Crystal; Space group; Case; Theory; Remark; Result
monoclinic HfO2; P21/c; Zr on Hf's site next to a vacancy of O, on the O site with 4 Hf neighbours at a mean 2.20 Å, net spin 1 μB at charge +1 and 0 μB at charge 0, in a metastable form at charge +1; HSE06; such energies were too low in their lab check; "vertical emission energy if radiative (electron capture at charge +1) 1.10 eV; vertical photoionization energy (electron release from charge 0) 3.05 eV"
diamond cubic Si; Fd-3m; Ti on Si's site, net spin 0 μB at charge 0 and 1 μB at charge -1; HSE06; such energies were too low in their lab check; "vertical emission energy if radiative (electron capture at charge 0) 0.16 eV; vertical photoionization energy (electron release from charge -1) 0.22 eV; vertical emission energy if radiative (hole capture at charge -1) 0.92 eV; vertical photoionization energy (hole release from charge 0) 0.98 eV"
4H-SiC; -; interstitial Fe, net spin moment: 3 μB for charge +1, 2 μB for charge 0, metastable defect configuration for charge +1; HISS; such values missed their lab check; "vertical emission energy if radiative (electron capture at charge +1) 1.15 eV; vertical photoionization energy (electron release from charge 0) 2.00 eV; vertical emission energy if radiative (hole capture at charge 0) 1.68 eV; vertical photoionization energy (hole release from charge +1) 2.53 eV"
wurtzite GaN; -; Nb substituting for Ga, total spin moment of 0 μB in the +2 charge state and 1 μB in the +1 charge state; HSE06; such energies were too low in their lab check; "vertical emission energy if radiative (electron capture at charge +2) 0.20 eV; vertical photoionization energy (electron release from charge +1) 1.52 eV; vertical emission energy if radiative (hole capture at charge +1) 1.69 eV; vertical photoionization energy (hole release from charge +2) 3.01 eV"
beta-Si3N4; P63/m; Pd on Si's site, net spin 1 μB at charge +1 and 2 μB at charge 0; HSE06; "the spin is unsure; such energies were too low in their lab check"; "vertical emission energy if radiative (electron capture at charge +1) 4.77 eV; vertical photoionization energy (hole release from charge +1) 1.00 eV"